Computed values

Task: estimate the optB88-vdW on rev-vdW-DF2 geometries result for an ordered monolayer of the phosphonic acid C18H39O3P (R-PO(OH)2 → RPO3* + H2, R = octadecyl) on unmodified rhodium (111) (areal density 4.6 nm⁻², 2-molecule supercell) (remark: not checked against measurements).
Answer: energy of reaction per attached molecule starting from the unfunctionalised substrate and the gas (negative if downhill) -2.97 eV

Q: What does r2SCAN+rVV10 on rev-vdW-DF2 geometries give for an ordered monolayer of the carboxylic acid C12H24O3 (R-COOH → RCOO* + ½ H2, R = 11-hydroxyundecyl) on unmodified tantalum (110) (areal density 5.21 nm⁻², 2-molecule supercell) (remark: not checked against measurements; a carboxylate has bent over, and binds through its carbon too)?
A: The energy of reaction per attached molecule starting from the unfunctionalised substrate and the gas (negative if downhill) is -4.46 eV.

Q: What does optB88-vdW on rev-vdW-DF2 geometries give for an ordered monolayer of the thiol C11H24OS (R-SH → RS* + H*, R = 11-hydroxyundecyl, H* on a surface anion) on bare (10-10)-oriented GaN surface (areal density 2.43 nm⁻², 2-molecule supercell) (remark: not checked against measurements)?
A: The energy of reaction per attached molecule starting from the unfunctionalised substrate and the gas (negative if downhill) is -3.99 eV.

Task: estimate the r2SCAN+rVV10 on rev-vdW-DF2 geometries result for an ordered monolayer of the phosphonic acid C6H6F9O3P (R-PO(OH)2 → RPO3H* + H*, R = 1H,1H,2H,2H-perfluorohexyl, H* on a surface anion) on bare wurtzite ZnO(10-10) (1.99 molecules per nm², 1 per cell) (remark: not checked against measurements).
Answer: energy of reaction per attached molecule starting from the unfunctionalised substrate and the gas (negative if downhill) -4.14 eV